| Formula | Space group | Method | Cell length a [Å] | c [Å] | D_calc [g/cm³] | Average nearest-neighbour interatomic distance [Å] |
|---|---|---|---|---|---|---|
| ScIn2AlO6 | R3 | DFT (PBEsol) | 5.279 | 14.06 | 5.835 | 1.987 |